formula & symmetry & case & theory & remark & result \\
\hline
beta-Si3N4 & P63/m & Os on Si's site, charge +1, spin 1/2, about Cs symmetry, nucleus: Si with 4 N at 1.71 to 1.75 Å, 3.06 Å from the atom with the most spin, mean of 2 alike & hybrid DFT (HSE06) & - & site spin magnetisation (Voronoi-cell integration) 0.004 electrons; spin-up minus spin-down s occupation in the atom's PAW sphere -0.001 electrons; Np↑ − Np↓ in the atom's PAW sphere -0.001 electrons; d-orbital spin population in the atom's PAW sphere 0.003 electrons \\
non-crystalline In–Ga–Zn oxide with [In]:[Ga]:[Zn] = 1:3:2 & - & Zn atom (bonded to 4 O; 3.67 Å from the defect) at an O vacancy with one H 2.5 Å away (charge -1; as H on metal; the missing O was bonded to 2 In, 1 Ga and 1 Zn; the metals nearest to the vacant site are In at 1.8 Å, In at 1.9 Å, Ga at 2.3 Å, Zn at 2.5 Å and Zn at 3.7 Å) & HSE06 on r²SCAN geometries & such values missed their lab check; a learned potential made the glass; metals trap two of the electrons, and in HSE06 such forms are almost never as stable as charge +1 & QCC C_Q for Zn-67 22.1 MHz \\
GaP & - & Zr replacing Ga (Zr_Ga), charge -1, spin 1, about Td symmetry, nucleus: P with 4 Ga at 2.35 to 2.37 Å, 4.53 Å from the atom with the most spin, mean of 12 alike & r²SCAN on HSE06 geometries & - & site spin magnetisation (Voronoi-cell integration) 0.009 electrons \\
bare TiN(100) & - & C atom (in C3H10NSi; bonded to 3 H and Si; one of 3 alike) of the adsorbed product of the step SiMe3(NHSiMe3) → SiMe3* + NHSiMe3*, coverage 0.86 per nm² & PBEsol ΔSCF on r²SCAN+rVV10 geometries & its lab check passed, but had no case like this; the program warned about the relaxation's electronic state; the product may have lower forms; the hole is probably overscreened in this small cell; a charge-transfer final state, so the main line may lie higher & binding energy of the C 1s photoemission line (zero at the Fermi level, calibrated using one measured line) 285.43 eV \\
W2C & P-31m & Ga migration by the vacancy mechanism, on W's site, paired with a vacancy of W & optB86b-vdW on r²SCAN geometries & the same calculation in r2SCAN missed its lab check & extrinsic diffusion activation energy (fixed vacancy concentration) 2.37 eV \\
O_i near the a-Al2O3/bixbyite In2O3(001) interface & - & 0.0 Å into the amorphous Al2O3 from interface 2, bonded to 1 Al + 1 In + 1 O at charge +2, bonded to 4 In at charge -2 & hybrid DFT (HSE06) & one site in one model & integrated spin density in charge state 0 0.00 Bohr magnetons; distance from the O atom to its nearest bonded neighbour, O, charge state 0 1.436 Å; IAO charge on the oxygen atom (q = 0) -0.43 e \\
non-crystalline In–Ga–Zn oxide with [In]:[Ga]:[Zn] = 1:4:1 & - & O atom (bonded to 3 Ga; 2.90 Å from the defect) at an O vacancy holding one H (charge -1; as H on metal; the missing O was bonded to 2 Ga and 1 Zn; nearest metals Zn at 1.6 Å, Ga at 1.7 Å, Ga at 1.9 Å, Ga at 3.2 Å and Ga at 3.2 Å) & HSE06 on r²SCAN geometries & such values missed their lab check; a learned potential made the glass; metals trap two of the electrons, and in HSE06 such forms are almost never as stable as charge +1 & ¹⁷O QCC (C_Q) 4.38 MHz \\
(100) surface of Si0.5Ge0.5 in the 2×1 reconstruction with one Cl at each end of every dimer & - & etch step (*Si)GeCl3 + *Ge-Cl → *Si + *Ge + GeCl4(g) (GeCl4 leaving, with a neighbour's Cl; once the site has reacted with 2 Cl2), at the Ge that starts bonded to Cl at 2.18, Cl at 2.18, Cl at 2.19, Cl at 2.78 and Si at 2.53 Å, whose 2.53 Å bond breaks, 1.22 nm² cell & HSE06-D3(BJ)//r²SCAN+rVV10 & r2SCAN+rVV10 missed its lab check on barriers; a higher saddle may lie on the way; includes the strain of a crowded layer; one random arrangement of the alloy; the saddle covers only a later part of the step & activation energy Ea referenced to the path's starting point 0.32 eV; overall activation energy (maximum energy rise from any state to any later state, desorption included) 0.38 eV \\